First-principles data

Within ωB97X-D3(BJ), gaseous Ni(C2H4) (name: (ethylene)nickel) is found to have a Hirshfeld charge of the nickel atom of 0.13 e and a Hirshfeld charge on the C2H4 ligand of -0.13 e. Within B2GP-PLYP-D3(BJ)//ωB97X-D3(BJ), the gas-phase dissociative ionization e⁻ + GaMeCl2 → GaMeCl⁺ + Cl + 2 e⁻ (remark: not checked against measurements) is found to have a thermochemical threshold at 0 K of 11.30 eV.